(1 0 1) ScMg₂Rh surface [I4/mmm], terminated by a half-occupied layer of Mg over Sc
functional: r2SCAN meta-GGA
surface energy: 1.33 J/m²

BaIn₂Se₄ [Fddd], Se_In center, site 32h at 0.09 0.3 0.25
functional: r2SCAN+rVV10 with HSE06 band edges
remark: further charges may be stable
zero phonon line (electron capture at charge 0): 1.46 eV
relaxation energy (electron capture at charge 0): 0.88 eV
mean phonon energy (electron capture at charge 0): 16 meV
lower bound on the Huang Rhys factor (electron capture at charge 0): 56.2
classical barrier to nonradiative capture (electron capture at charge 0): 0.10 eV
emission peak if radiative (electron capture at charge 0): 0.58 eV

AlB2-type hafnium diboride, iron dissolved at low concentration
functional: r2SCAN meta-GGA
remark: it replaces Hf; with a chemical potential of -3.21 eV for the replaced atom
heat of solution from its element: 0.60 eV

quartz (silica) [P3₂21], C_O–N_O pair
functional: HSE06 hybrid DFT
remark: C_O–N_O(-1) has rearranged away from the named sites; C_O–N_O(-1) may not be converged
transition level above valence band (0/-1): 5.25 eV
transition level below conduction band (0/-1): 2.54 eV

(0 1 0) BaPdIn₂ surface [Cmcm], terminated by Ba over 2 In
functional: r2SCAN meta-GGA
tensile surface stress averaged over directions: 0.3 N/m

scandium tantalate (ScTaO₄) [Pnc2], V_Sc center
functional: r2SCAN with HSE06 band edges
remark: further charges may be stable
unpaired electrons (charge +2): 1
unpaired electrons (charge 0): 1
unpaired electrons (charge -3): 0.00

La3AgSiS7 [P63], La vacancy
functional: r2SCAN with HSE06 band edges
remark: further charges may be stable
transition level above valence band (+3/+1): 0.28 eV
transition level below conduction band (+3/+1): 2.52 eV
transition level above valence band (+1/-2): 0.93 eV
transition level below conduction band (+1/-2): 1.87 eV
transition level above valence band (-2/-3): 1.29 eV
transition level below conduction band (-2/-3): 1.51 eV

Ba₆Te₃SeS₂ [C2/m], V_Se center
functional: r2SCAN+rVV10 with HSE06 band edges
remark: further charges may be stable
unpaired electrons (charge +2): 0.00
unpaired electrons (charge +1): 1
unpaired electrons (charge 0): 0.00